First-principles data

At the PBEsol level, Ru2PtGa3 [P4/mmm] shows a density of states within about 0.2 eV of the Fermi level of 0.468 states/eV per atom, a shear modulus (Hill average) of 78.27 GPa, a Young's modulus (Hill average) of 209.5 GPa, an elastic constant C11 of 302.2 GPa, an elastic constant C12 of 187.0 GPa and an elastic constant C13 of 156.3 GPa. According to r2SCAN+rVV10, the (100) facet of dinickel silicide (Ni2Si) [#129] (11.9 Å thick film) has a density of states within about 0.2 eV of the Fermi level of 0.352 states/eV per atom. According to LDA, ZrMn2P2 [I4/mmm] has a density of states within about 0.2 eV of the Fermi level of 0.824 states/eV per atom. At the vdW-DF-C09 level, the (100) surface of SrPd2InSn [P4/nmm] (4.7 Å film) shows a density of states within about 0.2 eV of the Fermi level of 0.556 states/eV per atom. According to TASK, DyTlSe2 [#166] has a density of states within about 0.2 eV of the Fermi level of 1.165 states/eV per atom, a mean Fermi velocity of 0.583 10⁵ m/s, a spin polarisation near the Fermi level of -98.32 % and a largest spin moment on one atom of 4.736 μB. According to HSE06, MgRu2Al3 [P4/mmm] has a density of states within about 0.2 eV of the Fermi level of 0.181 states/eV per atom. According to LDA, CaCuAs [#109] has a density of states within about 0.2 eV of the Fermi level of 0.303 states/eV per atom. At the HISS level, Sc4ZrZn(110) [#123] (9.1 Å thick film) shows a density of states within about 0.2 eV of the Fermi level of 0.774 states/eV per atom. At the HSE06 level, ScZrPSe [#160] shows a density of states within about 0.2 eV of the Fermi level of 0.224 states/eV per atom and a mean Fermi velocity of 3.660 10⁵ m/s. According to PBEsol, SrRh2(10-10) [#194] (4.7 Å thick film) has a density of states within about 0.2 eV of the Fermi level of 1.239 states/eV per atom. At the HSE06 level, a (10-11) film of HfB2 (about 15 Å thick, with V for the outermost Hf) shows a density of states within about 0.2 eV of the Fermi level of 0.162 states/eV per atom. According to HSE06, a (101) film of EuRu2As2 (about 8 Å thick, with Si for the outermost As) has a density of states within about 0.2 eV of the Fermi level of 0.277 states/eV per atom, a spin polarisation near the Fermi level of 6.29 % and a largest spin moment on one atom of 6.958 μB. At the r2SCAN+SOC level, TaPd(110) [#123] (5.9 Å thick film) shows a density of states within about 0.2 eV of the Fermi level of 0.729 states/eV per atom. According to HLE17, SrHfIr2Al [#119] has a density of states within about 0.2 eV of the Fermi level of 0.508 states/eV per atom. According to PBEsol, MgZr2In [#139] has a density of states within about 0.2 eV of the Fermi level of 0.912 states/eV per atom, a mean Fermi velocity of 3.772 10⁵ m/s, a shear modulus (Hill average) of 36.81 GPa, a Young's modulus (Hill average) of 96.94 GPa, an elastic constant C11 of 130.2 GPa and an elastic constant C12 of 62.57 GPa. At the HSE06 level, the (11-20) surface of CaCu2Al [R-3m] (12.6 Å film) shows a density of states within about 0.2 eV of the Fermi level of 0.467 states/eV per atom. At the optB88-vdW level, Ti2NbRu3 [#123] shows a density of states within about 0.2 eV of the Fermi level of 0.624 states/eV per atom. At the LDA level, the (010) surface of ScZrCoSi2 [C2/m] (7.7 Å film) shows a density of states within about 0.2 eV of the Fermi level of 0.903 states/eV per atom. At the r²SCAN level, YNb2B6(10-10) [#191] (9.4 Å thick film) shows a density of states within about 0.2 eV of the Fermi level of 0.336 states/eV per atom. At the HSE06 level, a film with its surfaces parallel to the (100) planes of In8Se (slab thickness of about 11 Å) shows a density of states within about 0.2 eV of the Fermi level of 0.392 states/eV per atom. At the r²SCAN level, Hf3Co2Zn3(10-10) [#189] (17.4 Å thick film) shows a density of states within about 0.2 eV of the Fermi level of 0.678 states/eV per atom. According to HSE06, Ba8CuGa2(001) [#12] (15.0 Å thick film) has a density of states within about 0.2 eV of the Fermi level of 0.860 states/eV per atom. At the r²SCAN level, marcasite-type ruthenium dinitride shows a density of states within about 0.2 eV of the Fermi level of 0.344 states/eV per atom. At the r²SCAN level, Ni4Au3(101) [#139] (8.2 Å thick film) shows a density of states within about 0.2 eV of the Fermi level of 0.666 states/eV per atom, a spin polarisation near the Fermi level of -50.05 % and a largest spin moment on one atom of 0.946 μB. At the MS1 level, ordered Hf0.5Zr0.5As0.5P0.5(11-20) [#187] (9.2 Å thick film) shows a density of states within about 0.2 eV of the Fermi level of 0.425 states/eV per atom. At the r²SCAN level, the (101) surface of Ti4RuPd [P4/mmm] (8.7 Å film) shows a density of states within about 0.2 eV of the Fermi level of 0.889 states/eV per atom. At the PBEsol level, V4Cr(10-11) [#166] (10.3 Å thick film) shows a density of states within about 0.2 eV of the Fermi level of 1.281 states/eV per atom. According to HSE06, epsilon-Au3In(001) (20.5 Å thick film) has a density of states within about 0.2 eV of the Fermi level of 0.249 states/eV per atom. According to r²SCAN, ScHfCo2(110) [#123] (6.6 Å thick film) (remark: doubtful) has a density of states within about 0.2 eV of the Fermi level of 0.586 states/eV per atom. According to N12, the (110) surface of Ag4CuAl3 [P2/m] (7.4 Å film) has a density of states within about 0.2 eV of the Fermi level of 0.344 states/eV per atom. At the r²SCAN level, Sr2Pt2Pd2P3(100) [#119] (4.2 Å thick film) shows a density of states within about 0.2 eV of the Fermi level of 0.548 states/eV per atom. According to HSE06, a film with its surfaces parallel to the (0001) planes of MgAg3Zn3 (film thickness ~9 Å, plane indexed on the ordered lattice, Au replacing the outermost Ag atoms) has a density of states within about 0.2 eV of the Fermi level of 0.324 states/eV per atom.